DFT (r2SCAN) run on Ag2Au4In3 [C2/m] finished: electrons per atom (filled shells, In 5p) = 2.3, band centre from the Fermi level (filled shells, In 5p) = -3.72 eV
DFT (r2SCAN) run on TlLa2NpO8 [P2/m] finished: electrons per atom (filled shells, Tl 6s) = 0.9, band centre from the valence band top (filled shells, Tl 6s) = -4.91 eV, electrons per atom (filled shells, Tl 6p) = 0.6, band centre from the valence band top (filled shells, Tl 6p) = -2.78 eV, electrons per atom (filled shells, La 5d) = 1.1, band centre from the valence band top (filled shells, La 5d) = -2.60 eV